Ca<sub>4</sub>Zn<sub>2</sub>As<sub>2</sub>Te<sub>3</sub> [#164] by HSE06 → calculated E<sub>g</sub>^dir 1.09 eV
Na3Ge3TaSi2O14 [P321] by DD-r²SCANH with spin-orbit coupling → E<sub>g</sub>^dir − E<sub>g</sub> (DD-r2SCANH) 0.21 eV